First-principles data

InGa$_2$N$_3$ [P6$_3$mc, no. 186], magnesium-on-gallium substitution (site 1 of 2), 1 in 12
functional: PBE
substitution energy: 0.63 eV

MgAlB4 [Immm], Hg substituting for Al, 1 in 4
functional: AM05
remark: doubtful: it includes the strain energy of another functional's geometry
substitution energy: 3.34 eV

t-ZrO$_2$, tantalum-on-zirconium substitution, 1 in 8
functional: PET-OMat-S (machine-learned potential)
substitution energy: 2.67 eV

WMo$_3$N$_4$ [P$\bar{3}$m1, no. 164], ruthenium-on-molybdenum substitution (site 2 of 2), 1 in 12
functional: PET-OMat-S (machine-learned potential)
substitution energy: 1.93 eV

Sr6GaN5 [P63/mcm], O substituting for N (3-fold site), 1 in 10
functional: PBEsol
remark: doubtful: it includes the strain energy of another functional's geometry
substitution energy: -2.96 eV

Si, substitutional boron, 1 in 32
functional: PBE
substitution energy: 0.66 eV

NaLaScNbO$_6$ [C2/m, no. 12], calcium-on-lanthanum substitution, 1 in 4
functional: PBEsol
remark: doubtful: the cells may differ in a second way, such as a distortion that only some of them made, so their differences needn't come from the stated change
substitution energy: 3.85 eV

WMoSe$_4$, phosphorus-on-selenium substitution (next to 2 Mo and 1 W) in a sheet, 1 in 24
functional: MACE-MPA-0 (machine-learned potential)
substitution energy: 1.08 eV

1T-SnSe$_2$, antimony-on-tin substitution, 1 in 9
functional: PBE+D3(BJ)
remark: doubtful
substitution energy: 0.61 eV

BaAgBi [P63/mmc], Sr substituting for Ba, 1 in 8
functional: PBE
remark: doubtful: it includes the strain energy of another functional's geometry
substitution energy: 0.24 eV

Ge$_3$Si [P$\bar{4}$m2, no. 115], gallium-on-germanium substitution (next to 4 Ge), 1 in 24
functional: r2SCAN
remark: doubtful: it includes the strain energy of another functional's geometry
substitution energy: 0.09 eV

LiInO$_2$ [R$\bar{3}$m, no. 166], nitrogen-on-oxygen substitution, 1 in 14
functional: PBE
remark: doubtful: it includes the strain energy of another functional's geometry
substitution energy: 4.80 eV

ZrSiC$_2$ [P3m1, no. 156], gallium-on-silicon substitution (site 3 of 3), 1 in 9
functional: PBEsol
remark: doubtful: it includes the strain energy of another functional's geometry
substitution energy: 1.89 eV

In$_2$Te$_2$S [Cm, no. 8], tin-on-indium substitution (next to 1 S and 3 Te), 1 in 12
functional: r2SCAN
remark: doubtful: it includes the strain energy of another functional's geometry
substitution energy: 1.32 eV

NbAsP [C2/m], O substituting for P, 1 in 12
functional: PBEsol
substitution energy: -0.41 eV

NbWSSe$_3$ [P3m1, no. 156], iodine-on-selenium substitution (site 1 of 3), 1 in 12
functional: PBE+D3(BJ)
substitution energy: -0.12 eV

Ga2AlAs3 [Cm], Ge substituting for As (next to 1 Al and 3 Ga), under -1% of biaxial strain in the (001) plane, 1 in 15
functional: AM05
remark: doubtful: it includes the strain energy of another functional's geometry
substitution energy: 1.32 eV

beta-Si$_3$N$_4$ [P6$_3$/m, no. 176], carbon-on-nitrogen substitution (site 2 of 2), 1 in 16
functional: PBE
remark: doubtful: it includes the strain energy of another functional's geometry
substitution energy: 3.23 eV

W$_5$Ge$_4$Si$_6$ [P1, no. 1], antimony-on-germanium substitution (site 4 of 4), 1 in 8
functional: PET-OMAD-S (machine-learned potential)
substitution energy: 1.53 eV

Al$_2$B$_2$N$_2$AsP [P$\bar{6}$m2, no. 187], selenium-on-phosphorus substitution, 1 in 4
functional: PBE+D3(BJ)
substitution energy: 1.43 eV

InAl$_3$As$_4$ [I4/mmm, no. 139], silicon-on-aluminum substitution (site 2 of 2), 1 in 12
functional: PBEsol
substitution energy: 0.59 eV

sulvanite-type Cu$_3$NbSe$_4$, hafnium-on-niobium substitution, 1 in 4
functional: PBEsol
substitution energy: -0.12 eV

Sn2SSeTe2 [P3m1], chlorine-for-tellurium substitution (Cl_Te) (site 1 of 2), on 1 of 8 sublattice sites
functional: r2SCAN+rVV10
remark: doubtful: it includes the strain energy of another functional's geometry
substitution energy: -1.49 eV

GaAlN$_2$ [P3m1, no. 156], scandium-on-aluminum substitution (site 2 of 2), 1 in 8
functional: PBEsol
substitution energy: 0.04 eV

Ga$_2$AlNAs$_2$ [Imm2, no. 44], tellurium-on-arsenic substitution (next to 4 Ga), 1 in 10
functional: PET-OMAD-S (machine-learned potential)
substitution energy: 0.52 eV

Ge$_2$Si$_3$ [R3m, no. 160], arsenic-on-silicon substitution (site 5 of 6), 1 in 24
functional: MACE-MPA-0 (machine-learned potential)
substitution energy: 0.05 eV

InGa$_5$N$_6$ [Cm, no. 8], oxygen-on-nitrogen substitution (site 1 of 6), 1 in 18
functional: PBE
substitution energy: -1.61 eV

In2Ga2SSe3 [P3m1], Zn substituting for In (next to 1 Ga and 3 Se), 1 in 8
functional: PBE+D3(BJ)
remark: doubtful
substitution energy: 0.51 eV

WMoSSe3 [P3m1], N substituting for Se (site 1 of 3), 1 in 12
functional: vdW-DF2
remark: doubtful: it includes the strain energy of another functional's geometry
substitution energy: 0.55 eV

β-MoSi2 [P6222], W substituting for Mo, 1 in 9
functional: PET-MAD-S 1.6 (machine-learned potential)
substitution energy: 0.63 eV

TiSiC2 [P3m1], B substituting for Si (site 2 of 3), 1 in 9
functional: SevenNet-l3i5 (machine-learned potential)
substitution energy: 2.19 eV

Ba2 La1 O6 Ru1 [R-3, #148], Hf on the La site, on 1 of 4 sublattice sites
functional: PBE
remark: doubtful
substitution energy: -0.98 eV